DFT results

We ran r2SCAN meta-GGA on TiHfGe2O8 (I-4m2) and found that its volume is 11 Å³ per atom.

We ran r2SCAN meta-GGA on HfNb2Mo2 (Cmcm) and found that its volume is 18 Å³ per atom.